Computed values

[r2SCAN+U shifted to the HSE06 gap] CsSrCrF6 (Imma, #74): refractive index n along [100] at λ = 589 nm = 1.47, refractive index at 589 nm for light polarized along b = 1.50, index of refraction along c at a wavelength of 589 nm = 1.50